First-principles data

B₇N₄Sb₃ in I4̄m2, tetragonal / SCAN+rVV10 / electronic DOS in a window of about ±0.4 eV centered on the Fermi energy: 0.186 states/eV per atom
Ir₂CoScB₂ in Cccm, orthorhombic, -1% (010) biaxial strain / GAM / electronic DOS in a window of about ±0.4 eV centered on the Fermi energy: 0.472 states/eV per atom / strain energy: 3.562 meV/atom / avg. in-plane stress (+ = tension): -4.627 GPa
Sn₃Ge₂S₁₀ in P3̄m1, trigonal, in the Sn₃Ge₂Se₁₀ lattice / rVV10 / electronic DOS in a window of about ±0.4 eV centered on the Fermi energy: 0.212 states/eV per atom
CuZnSr₃O₅ in Imm2, orthorhombic / LDA / electronic DOS in a window of about ±0.4 eV centered on the Fermi energy: 0.077 states/eV per atom
Zr2VMn in R-3m, on the lattice of Zr2VW / HSEsol / electronic DOS in a window of about ±0.4 eV centered on the Fermi energy: 0.651 states/eV per atom / spin polarisation of the electronic states near the Fermi level: -18.95 % / maximum local spin moment: 4.330 Bohr magnetons
GaNi₂Nb in Immm, orthorhombic / r²SCAN / electronic DOS in a window of about ±0.4 eV centered on the Fermi energy: 0.625 states/eV per atom
Ga₂ScZr₆P₃ in C2/m, monoclinic / r²SCAN / electronic DOS in a window of about ±0.4 eV centered on the Fermi energy: 0.753 states/eV per atom
ZnW₂O₄ in Fd3̄m, cubic / TPSS / electronic DOS in a window of about ±0.4 eV centered on the Fermi energy: 0.393 states/eV per atom